1. thermal ALD of Rh on Rh(111) from [RhCl(PF3)2]2, then AlH3(N(CH3)3), doses: 10 Pa for 2 s then 100 Pa for 10 s, with 5 s purges: a mean-field microkinetic model on r²SCAN+rVV10//rev-vdW-DF2 (worse than guessing on published processes) (remark: this model missed its lab check; saturation is unsure, as dense layers rebuild the surface; the slab's lower magnetic state isn't used; unlimited, CVD-like growth from an endless supply of gas, off the film's composition, with solid C favoured; the co-reactant alone keeps depositing its own metal) net areal density of Rh atoms added per cycle at 400 °C 89 atoms/nm²